Computed values

When Sr2Si3Al (space group No. 187) is calculated with r2SCAN-L (remark: doubtful), the average DOS within approximately ±0.2 eV of the Fermi level is 0.442 states/eV per atom.

When Zr2AuAg (space group No. 99) is calculated with WC, the average DOS within approximately ±0.2 eV of the Fermi level is 0.537 states/eV per atom and the mean Fermi speed is 4.952 10⁵ m/s.

We ran PBEsol on Zr3Ti3Ge2P (space group No. 189) and found that its average DOS within approximately ±0.2 eV of the Fermi level is 0.363 states/eV per atom, its Hill-averaged shear modulus GH is 92.43 GPa, its Hill-averaged Young's modulus is 230.0 GPa, its C11 is 272.9 GPa, its C12 is 80.41 GPa and its C13 is 106.9 GPa.

When ZrCdCu (space group P-6m2) is calculated with r²SCAN, the average DOS within approximately ±0.2 eV of the Fermi level is 0.555 states/eV per atom, the mean Fermi speed is 4.490 10⁵ m/s, the direction-averaged Drude plasma frequency is 4.529 eV, the in-plane Drude plasma frequency is 2.703 eV, the ωp ∥ c is 6.851 eV and the orientation-averaged ρλ product is 12.72 10⁻¹⁶ Ω m².

When Zn2Si (space group Fm-3m) (-1% biaxial strain in the (001) plane) is calculated with r2SCAN+D4, the average DOS within approximately ±0.2 eV of the Fermi level is 0.189 states/eV per atom, the mean Fermi speed is 10.10 10⁵ m/s, the strain energy is 0.558 meV/atom and the mean in-plane stress σ∥ (positive = tensile) is -0.823 GPa.

We ran WC on Hf2ZrN (space group Cmmm) (+2.4% uniaxial strain along [010]) and found that its average DOS within approximately ±0.2 eV of the Fermi level is 0.480 states/eV per atom and its mean Fermi speed is 3.684 10⁵ m/s.

When Sc3GeO (space group No. 221) is calculated with HSE06, the average DOS within approximately ±0.2 eV of the Fermi level is 0.790 states/eV per atom.

When BaMgAgGe2 (space group No. 119) is calculated with HISS+SOC, the average DOS within approximately ±0.2 eV of the Fermi level is 0.220 states/eV per atom.

We ran r²SCAN on Nb2CuCS2 (space group No. 156) and found that its average DOS within approximately ±0.2 eV of the Fermi level is 0.247 states/eV per atom, its direction-averaged Drude plasma frequency is 3.781 eV, its in-plane Drude plasma frequency is 4.508 eV, its ωp ∥ c is 1.500 eV, its orientation-averaged ρλ product is 20.22 10⁻¹⁶ Ω m² and its ab-plane ρ × λ is 14.39 10⁻¹⁶ Ω m².

When TiSi (titanium monosilicide) (space group No. 123) (on the lattice of TiAl) is calculated with optB88-vdW, the average DOS within approximately ±0.2 eV of the Fermi level is 0.586 states/eV per atom.

When WVSiN (space group No. 25) is calculated with PBEsol, the average DOS within approximately ±0.2 eV of the Fermi level is 0.559 states/eV per atom, the mean Fermi speed is 2.760 10⁵ m/s, the Hill-averaged shear modulus GH is 100.2 GPa, the Hill-averaged Young's modulus is 265.3 GPa, the direction-averaged Drude plasma frequency is 3.406 eV and the orientation-averaged ρλ product is 15.33 10⁻¹⁶ Ω m².

When AgCu5 (space group No. 123) (at 5 GPa) is calculated with PBEsol, the average DOS within approximately ±0.2 eV of the Fermi level is 0.294 states/eV per atom.

We ran HSE06 on Ir3Au (space group R-3m) and found that its average DOS within approximately ±0.2 eV of the Fermi level is 0.696 states/eV per atom and its mean Fermi speed is 6.614 10⁵ m/s.

When MoZnSb (space group I4mm) is calculated with r²SCAN, the average DOS within approximately ±0.2 eV of the Fermi level is 0.770 states/eV per atom, the mean Fermi speed is 2.670 10⁵ m/s, the direction-averaged Drude plasma frequency is 3.262 eV, the in-plane Drude plasma frequency is 3.486 eV, the ωp ∥ c is 2.761 eV and the orientation-averaged ρλ product is 14.00 10⁻¹⁶ Ω m².

When Nb3W5 (space group No. 229) (on the lattice of V3W5) is calculated with PBEsol, the average DOS within approximately ±0.2 eV of the Fermi level is 0.417 states/eV per atom.

When Au2CdSnSeTe3 (space group No. 8) is calculated with LDA (VWN), the average DOS within approximately ±0.2 eV of the Fermi level is 0.142 states/eV per atom.

We ran SG4 on TiCu3 (space group Pmmn) (-0.5% uniaxial strain along [100]) and found that its average DOS within approximately ±0.2 eV of the Fermi level is 0.656 states/eV per atom, its strain energy is 0.275 meV/atom and its stress along the uniaxial loading direction (positive for tension) is -1.242 GPa.

When NbAu5 (space group No. 65) (-2.4% uniaxial strain along [001]) is calculated with r2SCAN+D3(BJ), the average DOS within approximately ±0.2 eV of the Fermi level is 0.763 states/eV per atom, the strain energy is 1.456 meV/atom and the stress along the uniaxial loading direction (positive for tension) is -1.215 GPa.

We ran r²SCAN on PdCuNiSn2 (space group P3m1) and found that its average DOS within approximately ±0.2 eV of the Fermi level is 0.322 states/eV per atom.

We ran rev-vdW-DF2 on HfTe2 (hafnium(IV) telluride) (space group No. 186) (-1% biaxial strain in the (0001) plane) and found that its average DOS within approximately ±0.2 eV of the Fermi level is 0.316 states/eV per atom, its strain energy is 1.481 meV/atom and its mean in-plane stress σ∥ (positive = tensile) is -0.726 GPa.

We ran LDA on L12 tantalum trialuminide and found that its average DOS within approximately ±0.2 eV of the Fermi level is 0.553 states/eV per atom and its mean Fermi speed is 5.654 10⁵ m/s.

When LaAg2Al2 (space group I4/mmm) (+3% uniaxial strain along [110], other dimensions held) is calculated with LDA, the average DOS within approximately ±0.2 eV of the Fermi level is 0.617 states/eV per atom, the strain energy is 6.423 meV/atom and the stress along the uniaxial loading direction (positive for tension) is 3.292 GPa.

When HfTi3CN3 (space group No. 221) is calculated with PBEsol, the average DOS within approximately ±0.2 eV of the Fermi level is 0.339 states/eV per atom, the Hill-averaged shear modulus GH is 204.9 GPa, the Hill-averaged Young's modulus is 497.2 GPa, the C11 is 643.7 GPa, the C12 is 111.6 GPa and the C44 is 171.9 GPa.

When MgPtP (space group No. 187) is calculated with SCAN, the average DOS within approximately ±0.2 eV of the Fermi level is 0.308 states/eV per atom and the mean Fermi speed is 9.046 10⁵ m/s.

When Nb4InC2Se (space group No. 187) is calculated with PBEsol, the average DOS within approximately ±0.2 eV of the Fermi level is 0.384 states/eV per atom, the Hill-averaged shear modulus GH is 104.8 GPa, the Hill-averaged Young's modulus is 263.8 GPa, the C11 is 308.6 GPa, the C12 is 82.75 GPa and the C13 is 142.1 GPa.

When Ca2LuWO6 (space group C2/m) is calculated with r2SCAN+D3(BJ)-ATM, the average DOS within approximately ±0.2 eV of the Fermi level is 0.447 states/eV per atom.

We ran PBEsol on CuAgZn2 (space group No. 225) (on the lattice of PdAgZn2) and found that its average DOS within approximately ±0.2 eV of the Fermi level is 0.248 states/eV per atom, its mean Fermi speed is 13.80 10⁵ m/s, its direction-averaged Drude plasma frequency is 9.430 eV and its orientation-averaged ρλ product is 7.809 10⁻¹⁶ Ω m².

We ran r²SCAN on VW3 (space group No. 71) (on the lattice of TaW3) and found that its average DOS within approximately ±0.2 eV of the Fermi level is 0.410 states/eV per atom, its mean Fermi speed is 6.516 10⁵ m/s, its direction-averaged Drude plasma frequency is 5.961 eV and its orientation-averaged ρλ product is 11.01 10⁻¹⁶ Ω m².

We ran PBEsol on Li2In (space group I4/mmm) and found that its average DOS within approximately ±0.2 eV of the Fermi level is 0.253 states/eV per atom, its mean Fermi speed is 10.17 10⁵ m/s, its direction-averaged Drude plasma frequency is 6.748 eV, its in-plane Drude plasma frequency is 7.883 eV, its ωp ∥ c is 3.510 eV and its orientation-averaged ρλ product is 11.93 10⁻¹⁶ Ω m².

We ran r2SCAN+rVV10 on NbRh2 (space group No. 63) and found that its average DOS within approximately ±0.2 eV of the Fermi level is 0.838 states/eV per atom.

We ran r²SCAN on MoAlB4 (space group No. 191) (-0.8% uniaxial strain along [1-100]) and found that its average DOS within approximately ±0.2 eV of the Fermi level is 0.368 states/eV per atom, its strain energy is 0.972 meV/atom and its stress along the uniaxial loading direction (positive for tension) is -4.429 GPa.

When HfNb2TaC4 (space group No. 47) (on the lattice of TiNb2TaC4) is calculated with r²SCAN, the average DOS within approximately ±0.2 eV of the Fermi level is 0.323 states/eV per atom.